Q: What does B2GP-PLYP-D3(BJ)//ωB97X-D3(BJ) give for gaseous PtHMe(cod) (name: (1,5-cyclooctadiene)hydrido(methyl)platinum) (remark: not checked against measurements; the ion is at best metastable)?
A: The anion vertical detachment energy is 0.20 eV.

Q: What does r2SCAN-D4//ωB97X-D3(BJ) give for gaseous Mg(OH)(dmap) (name: (1-dimethylamino-2-propoxo)(hydroxo)magnesium) (remark: not checked against measurements; the ion is at best metastable)?
A: The anion vertical detachment energy is 0.66 eV.

Q: What does PBE0-D3(BJ)//ωB97X-D3(BJ) give for gaseous MnCp(CO)(CNMe) (name: carbonyl(cyclopentadienyl)(methyl isocyanide)manganese) (remark: not checked against measurements)?
A: The anion vertical detachment energy is 1.58 eV.

Q: What does ωB97M-V//ωB97X-D3(BJ) give for gaseous Hf(CF3)(NMe2)3 (name: tris(dimethylamido)(trifluoromethyl)hafnium) (remark: not checked against measurements; the ion is at best metastable)?
A: The anion vertical detachment energy is 1.04 eV.